DFT results

formula  symmetry  functional  result
TaZrHfSi$_{6}$  No. 3  HSE06  electronic DOS in a window of about ±0.4 eV centered on the Fermi energy 0.218 states/eV per atom
Ag$_{5}$Zr  No. 123  PBEsol  electronic DOS in a window of about ±0.2 eV centered on the Fermi energy 0.458 states/eV per atom